| formula | space group | case | functional | remark | result |
|---|---|---|---|---|---|
| Sn2Ge3 | C2/m | Sb-for-Ge substitution (Sb_Ge) (site 2 of 3), on 1 of 18 sublattice sites | LDA | - | density of states within about 0.4 eV of the Fermi level 0.187 states/eV per atom |
| Ga3AlN2Sb2 | P1 | neutral Sb-on-Ga antisite (site 6 of 6), 32-atom cell | r²SCAN | - | density of states within about 0.4 eV of the Fermi level 0.198 states/eV per atom |
| W2O3 | R-3c | - | r²SCAN | - | density of states within about 0.4 eV of the Fermi level 0.102 states/eV per atom |
| AlLa2Si | Pmc21 | neutral Al on the La site (Al_La) (7-fold site), 32-atom supercell | HISS | - | density of states within about 0.4 eV of the Fermi level 0.606 states/eV per atom |
| epsilon-TiO | - | Ta-for-Ti substitution (Ta_Ti) (6-fold site), on 1 of 18 sublattice sites | OFR2 | - | density of states within about 0.4 eV of the Fermi level 0.386 states/eV per atom |
| Pb5Ba3 | Cmcm | As-for-Pb substitution (As_Pb) (11-fold site), on 1 of 20 sublattice sites | LDA | - | density of states within about 0.4 eV of the Fermi level 0.485 states/eV per atom |
| Ti2GeN | P63/mmc | W-for-Ti substitution (W_Ti), on 1 of 16 sublattice sites | r²SCAN | - | density of states within about 0.4 eV of the Fermi level 0.528 states/eV per atom |
| NbPd5Zn | P4/mmm | neutral Zn vacancy, 28-atom cell | r²SCAN+rVV10 | - | density of states within about 0.4 eV of the Fermi level 0.418 states/eV per atom |
| Bi4Au2Rh | C2/m | neutral Rh on the Au site (Rh_Au) (next to 2 Au and 6 Bi), 28-atom supercell | PBEsol | - | density of states within about 0.4 eV of the Fermi level 0.490 states/eV per atom |
| CeRuSiH | P4/nmm | neutral Si vacancy, 32-atom cell | PBEsol | - | density of states within about 0.4 eV of the Fermi level 1.992 states/eV per atom; spin polarisation near the Fermi level 14.45 %; net spin moment of the cell 1.598 μB; largest spin moment on one atom 0.296 μB |
| Pd6Au5Zn | Immm | Pt substituting for Au (site 2 of 3), 4% Pt | PBEsol | - | density of states within about 0.4 eV of the Fermi level 0.763 states/eV per atom |
| AlMo2TiC2 MAX phase | - | - | HSE12s | - | density of states within about 0.4 eV of the Fermi level 0.362 states/eV per atom |
| Ga2Hf | Cmmm | - | PBEsol | - | density of states within about 0.4 eV of the Fermi level 0.340 states/eV per atom |
| ZnAuCa4 | P4/mmm | neutral Ar interstitial (Ar_i), 24-atom supercell | PBEsol+D3(BJ) | - | density of states within about 0.4 eV of the Fermi level 0.764 states/eV per atom |
| NbSc3O | Pm-3m | - | r²SCAN | - | density of states within about 0.4 eV of the Fermi level 1.035 states/eV per atom |
| Hf3ScN4 | Pm-3m | neutral Hf vacancy (V_Hf), 32-atom supercell | LDA | - | density of states within about 0.4 eV of the Fermi level 0.232 states/eV per atom |
| HfPd3Te7Se | P3m1 | Pb substituting for Pd (site 3 of 3), 1 in 9 | HSE06 | - | density of states within about 0.4 eV of the Fermi level 0.293 states/eV per atom |
| B7N5P2 | R3m | - | PBEsol+D3(BJ) | - | density of states within about 0.4 eV of the Fermi level 0.059 states/eV per atom |
| Sc3Ge2 | R-3 | neutral Sc vacancy (V_Sc) (13-fold site), 30-atom supercell | HSE06 | - | density of states within about 0.4 eV of the Fermi level 0.371 states/eV per atom |
| PdRhTi4 | P4/mmm | neutral Rh vacancy (V_Rh), 54-atom supercell | WC | - | density of states within about 0.4 eV of the Fermi level 0.770 states/eV per atom |
| GaMg3 | Pmmn | neutral Mg vacancy (V_Mg) (site 1 of 2), 32-atom supercell | r²SCAN | - | density of states within about 0.4 eV of the Fermi level 0.321 states/eV per atom |
| CuScMg2 | P4mm | Zn-for-Mg substitution (Zn_Mg) (4-fold site), 25% Zn doping | EV93 | - | density of states within about 0.4 eV of the Fermi level 0.608 states/eV per atom |
| AlCuLaSi2 | I-4m2 | neutral Al vacancy (V_Al), 25-atom supercell | LDA | - | density of states within about 0.4 eV of the Fermi level 0.412 states/eV per atom |
| NiSi2 | Fm-3m | neutral Ni vacancy, 24-atom cell | MS2 | - | density of states within about 0.4 eV of the Fermi level 0.262 states/eV per atom |
| Co5Ga3Sn2 | P21/m | - | PBEsol | doubtful: it relaxed to a cell whose proportions differ from the given one's by over 8% | density of states within about 0.4 eV of the Fermi level 1.074 states/eV per atom |
| Ru6TaHf5 | Immm | neutral Hf vacancy (V_Hf) (site 3 of 3), 24-atom supercell | r²SCAN+rVV10 | - | density of states within about 0.4 eV of the Fermi level 0.235 states/eV per atom |
| Sr2Zn4InAl3 | P-4m2 | neutral Al vacancy (4-fold site), 30-atom cell | PBEsol | - | density of states within about 0.4 eV of the Fermi level 0.432 states/eV per atom |
| Zr2Nb | P4/nmm | neutral Zr-on-Nb antisite, 24-atom cell | PBEsol | - | density of states within about 0.4 eV of the Fermi level 1.465 states/eV per atom |
| Ti2WTa3C6 | P-1 | neutral Ti vacancy (V_Ti), 24-atom supercell | r²SCAN+SOC | - | density of states within about 0.4 eV of the Fermi level 0.268 states/eV per atom |
| Mo3Nb2Ta | Pmma | - | r²SCAN | - | density of states within about 0.4 eV of the Fermi level 0.730 states/eV per atom |
| Rh5NiPt4Co4 | Pm | - | r²SCAN | - | density of states within about 0.4 eV of the Fermi level 1.105 states/eV per atom; spin polarisation near the Fermi level -34.10 %; largest spin moment on one atom 2.131 μB |
| Zn3Ti9CN2 | P-3m1 | - | PBEsol | - | density of states within about 0.4 eV of the Fermi level 0.649 states/eV per atom; energy of mixing from Ti3ZnN and Ti3ZnC in the Pm-3m structure -1.836 meV/atom |